{"compound": "reaction Ru(tmm)(CO)3* → Ru(CH2C(CH)CH2)(CO)3* + H* on Ru(0001) precovered with 7.5 NH per nm²", "system": "1.59 nm² cell, tmm: trimethylenemethane", "method": "harmonic transition-state theory on r2SCAN+rVV10//rev-vdW-DF2", "remark": "the same calculation in rev-vdW-DF2 missed its lab check on clean surfaces' barriers; may be too fast, as any rise to the separated fragments isn't counted", "log10 of the forward rate constant in s⁻¹ at 200 °C": 9.0, "log10 of the forward rate constant in s⁻¹ at 300 °C": 9.7, "log10 of the forward rate constant in s⁻¹ at 400 °C": 10.3, "base-10 logarithm of the reaction probability per incident gas molecule at 300 °C, if not blocked by the layer": 0.0}
{"compound": "ALD surface step MoCl5* + H* → MoCl4* + HCl* on Mo(321) with 10.8 nm⁻² of preadsorbed H", "system": "A = 1.11 nm²", "method": "harmonic transition-state theory on rev-vdW-DF2", "remark": "this method missed its lab check on clean surfaces' barriers; the layer rearranges into a higher form than its reference, and a lower one may exist; it may split as it lands; only an estimate, as no saddle converged; may be too fast, as any rise to the separated fragments isn't counted", "log₁₀(k_1/s⁻¹), forward step, per site with θ = 1 for each adsorbed reactant, T = 200 °C": -1.9, "log₁₀(k_1/s⁻¹), forward step, per site with θ = 1 for each adsorbed reactant, T = 300 °C": 1.2, "log₁₀(k_1/s⁻¹), forward step, per site with θ = 1 for each adsorbed reactant, T = 400 °C": 3.3}